DFT results

## Si2=N• dangling bond near the Si3N4/polar GaN interfaces, 3.3 Å into the amorphous Si3N4 from interface 2, the N face, (000-1), of GaN against Si3N4, total charge 0, reaction: N• + H2 → N-H + H
LC-ωPBE results
remark: one path at one site in one model; the released atom ends up bonded, not free; more than one step, with one saddle converged; not checked against measurements
E_TS − E(DB⁰) − E(H2, gas): 0.90 eV

## Ge dangling-bond center with three Ge-O back bonds near the interface of nitrided GeO2 on (001)-oriented Ge, 5.1 Å into the amorphous GeO2 from interface 1, total charge 0, reaction: Ge• + H2 → Ge-H + H
LC-ωPBE results
remark: one path at one site in one model; a doubtful saddle; no saddle lies above both ends; not checked against measurements
E_TS − E(DB⁰) − E(H2, gas): 0.94 eV

## unsaturated bond on a Ga atom bonded to three N atoms, close to the interface of SiO2 on the polar faces of GaN, 0.7 Å into the GaN from interface 1, the Ga face, (0001), of GaN against SiO2, total charge 0, reaction: Ga• + H2 → Ga-H + H
HSE06 hybrid DFT results
remark: one path at one site in one model; the released atom ends up bonded, not free; more than one step, with one saddle converged; not checked against measurements
E_TS − E(DB⁰) − E(H2, gas): 1.27 eV